First-principles data

AuAl(010) surface (P21/m), t_film = 5.2 Å by LDA (remark: doubtful: it includes the strain energy of another functional's geometry) -> surface energy 1.2 J/m2
hexagonal close-packed rhenium(10-10) surface, t_film = 11.9 Å by GGA-PBEsol -> surface energy 3.3 J/m2